Simulation summary

PBE predicts that Zn_W (q = 0) in cubic double perovskite barium zinc tungstate (40 atoms per supercell, pure elements as reference) (remark: doubtful: it includes the strain energy of another functional's geometry) has an E_form of 10.39 eV.
vdW-DF2 predicts that V_Cu (q = 0) in wurtzite copper hydride (supercell of 48 atoms, under copper-rich conditions) (remark: doubtful: it includes the strain energy of another functional's geometry) has an E_form of -0.54 eV.
PBEsol predicts that V_Mg (q = 0) in orthorhombic MgCuP (Pnma) (24 atoms per supercell, pure elements as reference) has an E_form of 1.63 eV.
PBEsol gives V_C (q = 0) (next to 4 Si) in hexagonal PbSi2C3 (P63mc) (36 atoms per supercell, pure elements as reference) an E_form of 3.34 eV.
rev-vdW-DF2 gives W_Mo (q = 0) (site 1 of 2) in hexagonal ordered W0.25Mo0.75Se2 (P-6m2) (48 atoms per supercell, pure elements as reference) (remark: doubtful: it includes the strain energy of another functional's geometry) an E_form of 0.24 eV.
PBE+D3(BJ) gives a neutral O interstitial in Bi2Sb2Se3Te3 (Cm) (30-atom cell, from the pure elements) an E_form of -0.65 eV.
PBE predicts that a neutral Ge vacancy in α-GeTe (R3m) (32-atom cell, Te-rich) (remark: doubtful: it includes the strain energy of another functional's geometry) has an E_form of 0.65 eV.
PBEsol predicts that a neutral N vacancy in HfZrN2 (P-6m2) (36-atom cell, from the pure elements) has an E_form of 3.68 eV.
LAK predicts that V_Al (q = 0) in zincblende aluminum arsenide (supercell of 32 atoms, under aluminum-rich conditions) (remark: doubtful: it includes the strain energy of another functional's geometry) has an E_form of 4.50 eV.
SevenNet-l3i5 (machine-learned potential) gives a neutral Ga-on-In antisite (site 1 of 4) in In5Ga3N8 (P-4) (32-atom cell, from the pure elements) an E_form of -1.01 eV.
PBEsol gives V_O (q = 0) (site 8 of 8) in monoclinic ordered Zr0.25Ti0.75O2 (Pm) (24 atoms per supercell, pure elements as reference) an E_form of 5.31 eV.
PET-OMat-S (machine-learned potential) predicts that a neutral Mn vacancy in MnCoNi6 (P4/mmm) (32-atom cell, from the pure elements) has an E_form of 1.97 eV.
r2SCAN predicts that As_In (q = 0) (next to 4 Sb) in monoclinic In2Al3As2Sb3 (Cm) (30 atoms per supercell, pure elements as reference) has an E_form of 1.45 eV.
PBE predicts that V_Ta (q = 0) in trigonal TaWC (P3m1) (27 atoms per supercell, pure elements as reference) has an E_form of 4.15 eV.
r2SCAN+rVV10 predicts that a neutral N vacancy (site 3 of 6) in ScGa2Al3N6 (Cm) (36-atom cell, from the pure elements) has an E_form of 5.53 eV.
MACE-MPA-0 (machine-learned potential) gives V_Nb (q = 0) (site 1 of 4) in monoclinic Nb6AsP5 (C2) (36 atoms per supercell, pure elements as reference) an E_form of 3.00 eV.
PBE gives a neutral O vacancy (3-fold site) in Zr3TiO8 (I-42m) (24-atom cell, from the pure elements) (remark: doubtful: it includes the strain energy of another functional's geometry) an E_form of 5.46 eV.
optB88-vdW predicts that V_Pt (q = 0) in monoclinic PtPdTe4 (P21/c) (24 atoms per supercell, pure elements as reference) (remark: doubtful: it includes the strain energy of another functional's geometry) has an E_form of 0.38 eV.
r2SCAN predicts that V_N (q = 0) (next to 3 Al and 3 Y) in trigonal YScAlN3 (P3m1) (24 atoms per supercell, pure elements as reference) (remark: doubtful: it includes the strain energy of another functional's geometry) has an E_form of 3.78 eV.
PET-MAD-S 1.6 (machine-learned potential) gives Be_Ga (q = 0) in rhombohedral Be2Ir4GaAl (R-3m) (32 atoms per supercell, pure elements as reference) an E_form of 0.06 eV.
r2SCAN gives Sn_Ge (q = 0) in orthorhombic ordered Sn0.5Ge0.5 (Pmma) (supercell of 32 atoms, under germanium-rich conditions) an E_form of -0.23 eV.
PET-OMat-S (machine-learned potential) predicts that a neutral C vacancy (next to 1 Cr, 3 Ti and 2 V) in Ti4VCrC4 (C2/m) (30-atom cell, from the pure elements) has an E_form of 1.43 eV.
PBE gives V_Ta (q = 0) (site 1 of 3) in trigonal ZrTa5C6 (P-3m1) (36 atoms per supercell, pure elements as reference) an E_form of 4.00 eV.
LAK predicts that Rh_Pb (q = 0) (6-fold site) in shandite-type Rh3Pb2Se2 (28 atoms per supercell, pure elements as reference) (remark: doubtful: it includes the strain energy of another functional's geometry) has an E_form of 1.79 eV.
PBEsol predicts that C_N (q = 0) (site 2 of 2) in monoclinic Ti5CN4 (C2/m) (30 atoms per supercell, pure elements as reference) has an E_form of 1.90 eV.
PBE predicts that V_Se (q = 0) in hexagonal WMoS2Se2 (P-6m2) (24 atoms per supercell, pure elements as reference) (remark: doubtful: it includes the strain energy of another functional's geometry) has an E_form of 2.35 eV.
revTPSS gives Al_Li (q = 0) in cubic LiPtAl2 (Fm-3m) (32 atoms per supercell, pure elements as reference) (remark: doubtful: it includes the strain energy of another functional's geometry) an E_form of 1.68 eV.
PBE predicts that V_O (q = 0) (next to 5 Mg and 1 Zn) in tetragonal Mg2ZnO3 (I4/mmm) (in-plane strain: +0.75% biaxial, plane: (001), cell size: 30 atoms, μ_i = μ_i(pure element)) (remark: doubtful: it includes the strain energy of another functional's geometry) has an E_form of 5.78 eV.
PET-OMat-S+D3(BJ) (machine-learned potential) predicts that S_Sn (q = 0) in trigonal Sn2PtS6 (P-3m1) (36 atoms per supercell, pure elements as reference) has an E_form of 2.73 eV.
LDA gives a neutral Ga-on-In antisite (site 3 of 3) in InGaSe2 (P3m1) (36-atom cell, from the pure elements) (remark: doubtful: it includes the strain energy of another functional's geometry) an E_form of -0.14 eV.
PBEsol predicts that V_N (q = 0) (site 2 of 8) in monoclinic ordered Ge1.5Si1.5N4 (Pm) (28 atoms per supercell, pure elements as reference) (remark: doubtful: it includes the strain energy of another functional's geometry) has an E_form of 3.92 eV.
MACE-MPA-0 (machine-learned potential) predicts that V_Mg (q = 0) in chalcopyrite magnesium silicon arsenide (32 atoms per supercell, pure elements as reference) has an E_form of 2.30 eV.